Relaxed structures from a DFT study of H2O adsorbed on Mo(321) precovered with 3.6 N(CH3)2 per nm²

They can include metastable forms and reference structures, such as a clean host or a free molecule. Learned potentials proposed many of the starting structures, and made any amorphous part.

A slab (C8H26Mo66N4O), relaxed in rev-vdW-DF2 with the first 30 atoms held:
105
Lattice="9.9571 0 0 -1.9914 11.1768 0 0 0 25" pbc="T T F"
Mo 0 0 6
Mo 7.966 1.863 6
Mo 5.974 3.726 6
Mo 3.983 5.588 6
Mo 1.991 7.451 6
Mo 0 9.314 6
Mo 2.987 0.532 6.841
Mo 0.996 2.395 6.841
Mo 8.961 4.258 6.841
Mo 6.97 6.121 6.841
Mo 4.978 7.983 6.841
Mo 2.987 9.846 6.841
Mo 5.974 1.065 7.683
Mo 3.983 2.927 7.683
Mo 1.991 4.79 7.683
Mo 0 6.653 7.683
Mo 7.966 8.516 7.683
Mo 5.974 10.379 7.683
Mo 8.961 1.597 8.525
Mo 6.97 3.46 8.525
Mo 4.978 5.322 8.525
Mo 2.987 7.185 8.525
Mo 0.996 9.048 8.525
Mo -0.996 10.911 8.525
Mo 3.983 0.266 9.366
Mo 1.991 2.129 9.366
Mo 0 3.992 9.366
Mo 7.966 5.854 9.366
Mo 5.974 7.717 9.366
Mo 3.983 9.58 9.366
Mo 6.982 0.815 10.216
Mo 4.996 2.667 10.225
Mo 3.011 4.533 10.209
Mo 1.01 6.401 10.216
Mo -0.983 8.252 10.225
Mo 6.994 10.125 10.211
Mo 0.029 1.32 11.066
Mo 8.001 3.172 11.068
Mo 6.021 5.034 11.075
Mo 4.02 6.893 11.058
Mo 2.023 8.76 11.057
Mo 0.043 10.621 11.068
Mo 0.998 3.742 11.816
Mo 4.981 9.329 11.816
Mo 4.987 0.021 11.912
Mo 2.993 1.893 11.887
Mo -0.984 5.595 11.916
Mo 6.968 7.483 11.885
Mo 7.957 0.475 12.748
Mo 5.951 2.357 12.808
Mo 3.981 4.206 12.78
Mo 1.991 6.068 12.758
Mo -0.025 7.951 12.8
Mo 7.96 9.799 12.783
Mo 1.055 1.123 13.43
Mo 4.999 6.714 13.447
Mo 2.989 8.562 13.434
Mo 8.971 2.98 13.523
Mo 6.959 4.869 13.463
Mo 0.98 10.433 13.454
Mo 2.038 3.451 14.31
Mo 0.025 5.252 14.268
Mo 5.988 9.041 14.305
Mo 3.975 10.828 14.276
Mo 3.983 1.582 14.47
Mo 7.971 7.175 14.471
H 8.259 1.293 15.417
O 8.661 2.151 15.732
H 9.6 1.928 15.919
H 4.515 4.39 15.934
N 5.042 0.447 16.035
N -0.71 6.22 16.006
H 0.726 7.777 16.016
N 3.084 2.827 16.062
N 6.986 8.34 16.055
H -1.502 9.871 16.079
H 1.685 10.001 16.187
H 6.273 2.135 16.417
H 7.813 4.726 16.494
H 5.614 6.793 16.538
H 1.796 1.27 16.703
C 3.825 3.952 16.67
C 0.281 7.051 16.71
C 7.716 9.413 16.753
C 2.355 10.595 16.828
C 5.854 1.268 16.945
H 3.13 4.745 17.011
C 8.613 5.309 16.973
C 6.092 7.664 17.011
C 2.269 2.181 17.101
H 1.094 6.42 17.121
H 7.02 10.203 17.103
H 3.082 9.902 17.296
H 6.693 0.68 17.366
H -0.601 4.595 17.382
H 5.296 8.35 17.361
H 1.479 2.864 17.474
H 4.402 3.611 17.55
H -0.185 7.589 17.557
H 8.234 9.014 17.645
H 1.758 11.053 17.639
H 5.244 1.628 17.795
H 8.19 5.872 17.825
H 6.655 7.324 17.901
H 2.892 1.899 17.973

A slab (C8H26Mo66N4O), relaxed in rev-vdW-DF2 with the first 30 atoms held:
105
Lattice="9.9571 0 0 -1.9914 11.1768 0 0 0 25" pbc="T T F"
Mo 0 0 6
Mo 7.966 1.863 6
Mo 5.974 3.726 6
Mo 3.983 5.588 6
Mo 1.991 7.451 6
Mo 0 9.314 6
Mo 2.987 0.532 6.841
Mo 0.996 2.395 6.841
Mo 8.961 4.258 6.841
Mo 6.97 6.121 6.841
Mo 4.978 7.983 6.841
Mo 2.987 9.846 6.841
Mo 5.974 1.065 7.683
Mo 3.983 2.927 7.683
Mo 1.991 4.79 7.683
Mo 0 6.653 7.683
Mo 7.966 8.516 7.683
Mo 5.974 10.379 7.683
Mo 8.961 1.597 8.525
Mo 6.97 3.46 8.525
Mo 4.978 5.322 8.525
Mo 2.987 7.185 8.525
Mo 0.996 9.048 8.525
Mo -0.996 10.911 8.525
Mo 3.983 0.266 9.366
Mo 1.991 2.129 9.366
Mo 0 3.992 9.366
Mo 7.966 5.854 9.366
Mo 5.974 7.717 9.366
Mo 3.983 9.58 9.366
Mo 6.984 0.811 10.218
Mo 4.992 2.67 10.228
Mo 3.011 4.533 10.21
Mo 1.01 6.402 10.216
Mo -0.983 8.252 10.223
Mo 6.991 10.12 10.21
Mo 0.03 1.308 11.054
Mo 7.996 3.174 11.062
Mo 6.012 5.049 11.088
Mo 4.024 6.886 11.066
Mo 2.022 8.762 11.055
Mo 0.044 10.623 11.067
Mo 0.996 3.74 11.816
Mo 4.984 9.31 11.823
Mo 4.993 0.023 11.913
Mo 2.986 1.887 11.879
Mo -0.987 5.61 11.917
Mo 6.97 7.477 11.893
Mo 7.951 0.475 12.762
Mo 5.958 2.37 12.796
Mo 3.974 4.192 12.791
Mo 1.98 6.064 12.752
Mo -0.024 7.954 12.807
Mo 7.963 9.801 12.77
Mo 1.003 1.115 13.433
Mo 8.96 2.978 13.437
Mo 2.986 8.582 13.415
Mo 6.964 4.859 13.466
Mo 4.991 6.686 13.525
Mo 0.987 10.459 13.467
Mo 2.004 3.433 14.304
Mo 0.019 5.237 14.278
Mo 6.017 9.041 14.312
Mo 3.994 10.828 14.275
Mo 3.957 1.547 14.474
Mo 8.018 7.205 14.469
H 3.2 6.057 15.335
O 4.026 6.464 15.727
H -1.356 10.06 15.768
H 6.769 2.199 15.903
H 3.775 7.403 15.889
N 5.299 0.672 16.005
N -0.755 6.165 16.025
N 7.183 8.504 16.03
N 2.843 2.565 16.071
H 0.649 7.749 16.155
H 1.334 1.084 16.275
H 4.379 3.998 16.382
H 7.764 4.645 16.404
C 6.33 1.513 16.642
C 7.952 9.648 16.555
H 1.861 10.415 16.611
H 5.996 6.933 16.835
C 0.194 6.982 16.799
C 1.859 1.833 16.886
C 3.565 3.511 16.936
C 8.544 5.21 16.936
H 7.275 10.453 16.907
C 2.69 10.999 17.036
H 7.142 0.881 17.053
C 6.452 7.881 17.145
H 1.003 6.349 17.216
H 1.104 2.527 17.306
H 2.887 4.298 17.321
H -0.677 4.486 17.339
H -1.38 9.336 17.413
H 5.905 2.1 17.477
H 5.651 8.552 17.518
H 3.434 10.292 17.455
H -0.313 7.476 17.649
H 2.349 1.316 17.733
H 3.988 2.985 17.812
H 8.084 5.732 17.795
H 4.299 0.436 17.874
H 7.136 7.691 17.993

A slab (C8H26Mo66N4O), relaxed in rev-vdW-DF2 with the first 30 atoms held:
105
Lattice="9.9571 0 0 -1.9914 11.1768 0 0 0 25" pbc="T T F"
Mo 0 0 6
Mo 7.966 1.863 6
Mo 5.974 3.726 6
Mo 3.983 5.588 6
Mo 1.991 7.451 6
Mo 0 9.314 6
Mo 2.987 0.532 6.841
Mo 0.996 2.395 6.841
Mo 8.961 4.258 6.841
Mo 6.97 6.121 6.841
Mo 4.978 7.983 6.841
Mo 2.987 9.846 6.841
Mo 5.974 1.065 7.683
Mo 3.983 2.927 7.683
Mo 1.991 4.79 7.683
Mo 0 6.653 7.683
Mo 7.966 8.516 7.683
Mo 5.974 10.379 7.683
Mo 8.961 1.597 8.525
Mo 6.97 3.46 8.525
Mo 4.978 5.322 8.525
Mo 2.987 7.185 8.525
Mo 0.996 9.048 8.525
Mo -0.996 10.911 8.525
Mo 3.983 0.266 9.366
Mo 1.991 2.129 9.366
Mo 0 3.992 9.366
Mo 7.966 5.854 9.366
Mo 5.974 7.717 9.366
Mo 3.983 9.58 9.366
Mo 6.984 0.804 10.225
Mo 5.005 2.673 10.208
Mo 3.001 4.54 10.217
Mo 1.01 6.391 10.223
Mo -0.977 8.258 10.225
Mo 6.984 10.119 10.225
Mo 0.029 1.301 11.059
Mo 8.008 3.178 11.078
Mo 6.018 5.032 11.058
Mo 4.014 6.904 11.06
Mo 2.037 8.761 11.071
Mo 0.032 10.617 11.055
Mo 2.987 1.875 11.804
Mo 6.968 7.464 11.848
Mo 4.974 0.028 11.873
Mo 1.006 3.742 11.907
Mo -0.99 5.618 11.894
Mo 4.979 9.338 11.922
Mo 7.947 0.498 12.79
Mo 5.97 2.345 12.778
Mo 3.984 4.203 12.754
Mo 1.97 6.093 12.806
Mo -0.003 7.932 12.777
Mo 7.935 9.774 12.799
Mo 0.993 1.103 13.427
Mo 4.963 6.683 13.404
Mo 1.009 10.431 13.436
Mo 8.953 2.988 13.458
Mo 6.993 4.851 13.477
Mo 2.99 8.599 13.475
Mo 3.981 1.585 14.278
Mo 2.005 3.367 14.255
Mo 5.961 9.032 14.343
Mo 7.989 7.103 14.36
Mo 0.062 5.329 14.461
Mo 3.978 10.916 14.474
H 8.866 0.521 15.716
H 0.623 8.22 15.732
H 5.953 6.606 15.918
N 1.252 4.259 16.023
N 5.368 10.238 16.028
N 4.859 0.833 16.063
H 2.668 5.831 16.145
N -0.703 6.595 16.054
O 6.404 7.487 16.067
H 6.289 2.393 16.212
H -0.196 2.753 16.414
H 1.463 10.456 16.407
C 6.417 11.137 16.543
C 0.056 7.756 16.553
C 5.528 1.896 16.832
C 2.231 5.05 16.785
H 3.945 8.889 16.849
C 3.881 0.15 16.928
C 0.647 3.252 16.915
H 8.065 5.042 16.881
H 6.565 7.64 17.025
H -0.627 8.521 16.979
H 7.215 10.55 17.047
H 3.05 0.83 17.2
H 1.388 2.478 17.196
H 4.8 2.663 17.168
H 3.054 4.406 17.155
C 8.663 5.908 17.203
C 4.718 9.6 17.176
H 7.998 0.671 17.285
H 0.759 7.454 17.353
H 6.008 1.481 17.74
H 1.759 5.523 17.668
H 8.016 6.585 17.803
H 5.453 9.06 17.812
H 4.261 10.355 17.835
H 0.283 3.71 17.854
H -0.508 5.566 17.898
H 2.354 10.983 17.872
